When a nitrogen–phosphorus defect pair (N(O)–P(Ge)) in hexagonal germanium(IV) oxide (charge 0, C1 symmetry, local vibrational mode: the 3rd highest of 7, shared by the defect's P and N, in a phonon gap) is calculated with RPBE at r²SCAN's lattice (remark: its lab check passed, but had no case like this), the vibrational frequency in the harmonic approximation is 703 cm⁻¹.

We ran rev-vdW-DF2 on the band of the Si-O stretch of OH bonded to Si (mixed with the motion of the slab's own bonds; the lower in wavenumber of 2 such; one mode per cell) at the reacting site after the step O-H* + SiH3(NiPr2) → O-SiH3* + HNiPr2 on α-cristobalite SiO2(101) with 4.9 single silanols per nm² (1.6 nm² cell) (remark: such values missed their lab check in r2SCAN+rVV10; another conformer than in r2SCAN+rVV10; the product may have lower forms) and found that its vibrational frequency in the harmonic approximation is 912 cm⁻¹.

When the band of the bend of CH bonded to two C and Mo (mixed with the C-C stretch of CH bonded to two C and Mo; bend of CH bonded to two C and two Mo; the highest in wavenumber of 3 such; one mode per cell) at the reacting site after the step C5H5* → C5H4* + H* (earlier: Cp is adsorbed alone) on clean Mo(110) (cell area 1.1 nm²) is calculated with rev-vdW-DF2 (remark: such values missed their lab check in r2SCAN+rVV10; the product may have lower forms), the vibrational frequency in the harmonic approximation is 1348 cm⁻¹.

We ran r²SCAN+rVV10 on the band of the C-H stretch of CH3 bonded to N (the higher in wavenumber of 2 such; 2 modes per cell) at the reacting site after the step SiMe3(NMe2) → SiMe3* + NMe2* on adsorbate-free Ge(100) with tilted dimers in a p(2×2) arrangement (cell area 1.3 nm²) (remark: the product may have lower forms) and found that its intensity-weighted ⟨ν̃_harm⟩ is 2996 cm⁻¹, its Morse estimate of the anharmonic vibrational wave number is 2867 cm⁻¹ and its harmonic vibrational frequency upon H-to-D isotopic substitution is 2211 cm⁻¹.

When the band of the rock of NH2 bonded to two Ru (one mode per cell) at the reacting site before the step NH2* → NH* + H* (earlier: NH2 is adsorbed alone) on bare Ru(0001) (1.0 nm² cell) is calculated with rev-vdW-DF2 (remark: such values missed their lab check in r2SCAN+rVV10), the vibrational frequency in the harmonic approximation is 633 cm⁻¹.

We ran HSE06 at r²SCAN's lattice on a hydrogen–hydrogen defect pair (H(i)–H(i)) in cubic yttrium sesquioxide (charge 0, C1 symmetry, local vibrational mode: the highest of 6, mainly a stretch of O-H) (remark: the structure may be metastable in r2SCAN) and found that its vibrational frequency in the harmonic approximation is 3502 cm⁻¹.

We ran r²SCAN+rVV10 on the band of the C-H stretch of CH3 bonded to N (the higher in wavenumber of 2 such; 2 modes per cell) at the reacting site after the step SiMe3(NMe2) → SiMe3* + NMe2* on bare InAs(110) (1.6 nm² cell) (remark: the product may have lower forms) and found that its intensity-weighted ⟨ν̃_harm⟩ is 2939 cm⁻¹, its Morse estimate of the anharmonic vibrational wave number is 2807 cm⁻¹ and its harmonic vibrational frequency upon H-to-D isotopic substitution is 2171 cm⁻¹.

We ran r²SCAN+rVV10 on the band of the bend of OH bonded to Ga (the higher in wavenumber of 2 such; one mode per cell) at the reacting site after the step O-H* + SiMe3(NMe2) → O-SiMe3* + HNMe2 on GaAs(110), with one OH on each top Ga and one H on each top As (1.4 nm² cell) (remark: the product may have lower forms) and found that its vibrational frequency in the harmonic approximation is 903 cm⁻¹ and its harmonic vibrational frequency upon H-to-D isotopic substitution is 671 cm⁻¹.

When the band of the Si-O stretch of O bonded to two Al and Si (one mode per cell) at the reacting site after the step O-H* + SiMe2(NMe2)2 → O-SiMe2(NMe2)* + HNMe2 on hydroxylated α-Al2O3(0001) surface with 15.3 bridging OH groups per nm² (cell area 1.4 nm²) is calculated with PBEsol (remark: such values missed their lab check in r2SCAN+rVV10; the product may have lower forms), the vibrational frequency in the harmonic approximation is 896 cm⁻¹.

When a nitrogen–tantalum defect pair (N(O)–Ta(Hf)) in o-hafnium(IV) oxide in Pca21 (charge +2, at a 3-fold site of O, C1 symmetry, local vibrational mode: the only one) is calculated with HSE06 at r²SCAN's lattice (remark: its lab check passed, but had no case like this; may lie within the host's longitudinal optical band), the vibrational frequency in the harmonic approximation is 866 cm⁻¹.

When the band of the wag of CH2 bonded to C and S (mixed with the rock of CH3 bonded to C; one mode per cell) at the reacting site after the step EtSH → SEt* + H* (EtSH dissociates at a bond to H) on clean W(110) (cell area 1.1 nm²) is calculated with rev-vdW-DF2 (remark: such values missed their lab check in r2SCAN+rVV10; the product may have lower forms), the vibrational frequency in the harmonic approximation is 1197 cm⁻¹.

We ran RPBE at r²SCAN's lattice on a silicon–hydrogen defect pair (Si(As)–H(i)) in cubic boron monoarsenide (charge 0, Cs symmetry, local vibrational mode: the 3rd highest of 9) and found that its vibrational wavenumber in the harmonic approximation using a cell with 64 sites and a single k point is 794 cm⁻¹.

When a gain peak (mostly the antisymmetric deformation of CH3 bonded to Si) in the infrared difference spectrum (after less before, reacting groups only, field normal to the surface, 20 cm-1 line width) of the step O-H* + SiMe3(NMe2) → O-SiMe3* + HNMe2 on β-Si3N4(0001) with 6.0 OH and 6.0 NH per nm² (1.5 nm² cell) is calculated with r²SCAN+rVV10 (remark: such values missed their lab check in r2SCAN+rVV10; the product may have lower forms), the vibrational frequency in the harmonic approximation is 1464 cm⁻¹.

When an oxygen–oxygen defect pair (O(P)–O(P)) in zinc-blende gallium monophosphide (charge +2, C2v symmetry, local vibrational mode: the 3rd highest of 6 found about its light atoms, shared by the defect's O and O) is calculated with RPBE at r²SCAN's lattice (remark: may lie within the host's longitudinal optical band), the vibrational wavenumber in the harmonic approximation using a cell with 64 sites and a single k point is 392 cm⁻¹.

When the band of the Si-H stretch of SiH bonded to three Si (the higher in wavenumber of 2 such; one mode per cell) at the reacting site after the step SiH3CH3(g) → SiH3* + CH3* (at two bonded surface atoms (bare Si and bare Si)) on (110)-oriented silicon with hydrogen surface termination outside the reaction site (cell area 1.3 nm²) is calculated with r²SCAN+rVV10 (remark: the product may have lower forms), the vibrational frequency in the harmonic approximation is 2176 cm⁻¹, the Morse estimate of the anharmonic vibrational wave number is 2097 cm⁻¹ and the harmonic vibrational frequency upon H-to-D isotopic substitution is 1565 cm⁻¹.

When a scandium–nitrogen defect pair (Sc(Al)–N(i)) in wurtzite aluminium nitride in P63mc (charge -3, Cs symmetry, local vibrational mode: the highest of 3, mostly of atoms other than the defect's N) is calculated with r2SCAN, the vibrational frequency in the harmonic approximation is 1093 cm⁻¹, the vibrational wavenumber in the harmonic approximation using a cell with 72 sites and a single k point is 1077 cm⁻¹, the harmonic LVM frequency (defect nitrogen as ¹⁵N instead of ¹⁴N) is 1090 cm⁻¹ and the vibrational frequency in the harmonic approximation with an N at 2.28 Å from the defect's N labeled as ¹⁵N rather than ¹⁴N is 1066 cm⁻¹.

We ran PBEsol on the band of the antisymmetric deformation of CH3 bonded to Si (6 modes per cell) at the reacting site after the step N-H* + SiMe3(NMe2) → N-SiMe3* + HNMe2 on (NH2 + H)/GaN(10-10) at full coverage (one NH2 atop each surface Ga, one H atop each surface N) (cell area 1.0 nm²) (remark: another conformer than in r2SCAN+rVV10; the product may have lower forms) and found that its intensity-weighted ⟨ν̃_harm⟩ is 1387 cm⁻¹.

When a phosphorus–tantalum defect pair (P(Se)–Ta(W)) in 2H-tungsten(IV) selenide (2H polytype, at the measured lattice, charge 0, Cs symmetry, local vibrational mode: the 3rd highest of 3, mainly a stretch of Ta-P) is calculated with RPBE, the vibrational frequency in the harmonic approximation is 339 cm⁻¹.

We ran PBEsol at r²SCAN's lattice on a magnesium–scandium defect pair (Mg(Si)–Sc(Si)) in 4H-carborundum in P63mc (4H polytype, charge -1, Cs symmetry, local vibrational mode: the highest of 3, mostly of atoms other than the defect's Mg, in a phonon gap) (remark: its lab check passed, but had no case like this; the ground state's spin is unsure) and found that its vibrational frequency in the harmonic approximation is 690 cm⁻¹.

When the band of the Ga-O stretch of O bonded to Ga and Mo (mixed with the Mo-O stretch of O bonded to Ga and Mo; one mode per cell) at the reacting site after the step O-MoO2Cl* + H2O → O-MoO2(OH)* + HCl (earlier: MoO2Cl2 binds at O-H and loses Cl as HCl) on amorphous InGaZnO4 slab bearing 6.9 OH per square nanometer of surface (cell area 1.2 nm²) is calculated with r²SCAN+rVV10 (remark: such values missed their lab check in r2SCAN+rVV10; one small patch, and a learned potential made the glass; the product may have lower forms), the vibrational frequency in the harmonic approximation is 511 cm⁻¹ and the harmonic vibrational frequency upon H-to-D isotopic substitution is 510 cm⁻¹.

When an aluminum–carbon defect pair (Al(Hf)–C(O)) in hafnium zirconate in Pc (polar orthorhombic phase, Hf and Zr in alternate (001) planes, charge 0, at a 3-fold site of O, C1 symmetry, local vibrational mode: the highest of 2, shared by the defect's C and Al) is calculated with PBEsol at r²SCAN's lattice (remark: its lab check passed, but had no case like this), the vibrational frequency in the harmonic approximation is 848 cm⁻¹.

When a silicon-on-lanthanum substitution (Si(La)) in A-lanthanum sesquioxide (charge +1, nearly C3v symmetry, local vibrational mode: the highest of 3, 2-fold degenerate) is calculated with PBEsol at r²SCAN's lattice (remark: its lab check passed, but had no case like this), the vibrational frequency in the harmonic approximation is 841 cm⁻¹.

When Be on B's site next to interstitial H in BN in F-43m (charge 0, Cs symmetry, local vibrational mode: the highest of 2, mainly a stretch of N-H) is calculated with RPBE at r²SCAN's lattice (remark: rough, as the stretch pulls hard on its neighbours), the vibrational frequency in the harmonic approximation is 3068 cm⁻¹.

We ran r2SCAN on C on S's site next to a vacancy of W in 2H-WS2 in P63/mmc (2H polytype, at the measured lattice, charge 0, C1 symmetry, local vibrational mode: the highest of 6) and found that its vibrational frequency in the harmonic approximation is 819 cm⁻¹ and its harmonic frequency with ¹³C substituted for ¹²C at the defect C atom is 792 cm⁻¹.

When the band of the antisymmetric C-H stretch of CH3 bonded to N (4 modes per cell) at the reacting site after the step SiMe3(NMe2) → SiMe3* + NMe2* on clean Cu(110) (cell area 1.1 nm²) is calculated with r²SCAN+rVV10 (remark: such values missed their lab check in r2SCAN+rVV10; the product may have lower forms), the intensity-weighted ⟨ν̃_harm⟩ is 3004 cm⁻¹, the Morse estimate of the anharmonic vibrational wave number is 2858 cm⁻¹ and the harmonic vibrational frequency upon H-to-D isotopic substitution is 2226 cm⁻¹.

When the band of the Mo-O stretch of O bonded to Mo (the lower in wavenumber of 2 such; one mode per cell) at the reacting site after the step S-H* + MoO2Cl2 → S-MoO2Cl* + HCl on zinc-blende ZnS(110) with 1 ML of H2S (one per surface Zn), one-third dissociated into SH and H (cell area 1.2 nm²) is calculated with PBEsol (remark: the product may have lower forms), the vibrational frequency in the harmonic approximation is 909 cm⁻¹.

We ran RPBE at r²SCAN's lattice on a vacancy of Sn next to interstitial H in alpha-SnO in P4/nmm (charge -1, C1 but nearly Cs symmetry, local vibrational mode: the highest of 3, mainly a stretch of O-H) and found that its vibrational frequency in the harmonic approximation is 3571 cm⁻¹.

When the band of the antisymmetric C-H stretch of CH3 bonded to Si (6 modes per cell) at the reacting site after the step SiMe3(NMe2) → SiMe3* + NMe2* on bare InP(110) (cell area 1.5 nm²) is calculated with r²SCAN+rVV10 (remark: the product may have lower forms), the intensity-weighted ⟨ν̃_harm⟩ is 3084 cm⁻¹, the Morse estimate of the anharmonic vibrational wave number is 2955 cm⁻¹ and the harmonic vibrational frequency upon H-to-D isotopic substitution is 2281 cm⁻¹.

When a nitrogen–vacancy defect pair (N(Se)–V(Se)) in zinc-blende ZnSe in F-43m (charge -1, Cs symmetry, local vibrational mode: the highest of 4, mainly a stretch of Zn-N) is calculated with HSE06 at r²SCAN's lattice (remark: the structure may be metastable in r2SCAN), the vibrational wavenumber in the harmonic approximation using a cell with 64 sites and a single k point is 602 cm⁻¹.

We ran RPBE at r²SCAN's lattice on a germanium–nitrogen defect pair (Ge(Zr)–N(O)) in monoclinic zirconium(IV) oxide in P21/c (charge +4, at a 3-fold site of O, C1 symmetry, local vibrational mode: the highest of 2, mainly a stretch of O-N) (remark: its lab check passed, but had no case like this) and found that its vibrational frequency in the harmonic approximation is 1218 cm⁻¹.